First-principles data

| Compound | System | Method | Remark | Result |
|---|---|---|---|---|
| gaseous SiCl(NMe2)2 | name: chlorobis(dimethylamido)silicon | CCSD(T)//ωB97X-D3(BJ) | not checked against measurements | vertical ionization energy 7.11 eV; adiabatic ionization energy 5.73 eV; vertical electron affinity 0.70 eV; adiabatic electron affinity 1.66 eV; anion vertical detachment energy 2.40 eV |
| gaseous As(NEt2)2(OH) | name: bis(diethylamino)(hydroxy)arsine | PBE0-D3(BJ)//ωB97X-D3(BJ) | not checked against measurements | vertical ionization energy 7.42 eV; adiabatic ionization energy 7.01 eV |